[PBEsol ΔSCF on r2SCAN+rVV10 geometries] bare C54-TiSi2(001), surface Ti atom (bonded to 8 Si, and to N of the adsorbate; level with the adsorbate-free surface's top heavy atom) beside intact adsorbed pyridine, coverage 0.64 per nm² (remark: its lab check passed, but had no case like this; the thin slab distorts; the surface is metastable, as it has a lower form; its calibration, in a metal, may not carry over): Ti 2p3/2 core-level binding energy (CLBE, Fermi-level reference, aligned to one measured peak) = 453.91 eV
[r2SCAN ΔSCF on r2SCAN+rVV10 geometries] (111) surface of TiN with a full oxygen overlayer where the next nitrogen layer would lie and hydrogen on every third oxygen atom, surface Ti atom (bonded to 3 O, and to 2 F of the adsorbate; 1.0 Å above the adsorbate-free surface's top heavy atom) beside reacted F2 (split into 2 × F (on Ti)), adsorbed at an areal density of 1.08/nm² (remark: its lab check passed, but had no case like this; an idealized termination; its calibration, in a metal, may not carry over; other products may be lower): Ti 2p3/2 core-level binding energy (CLBE, Fermi-level reference, aligned to one measured peak) = 456.49 eV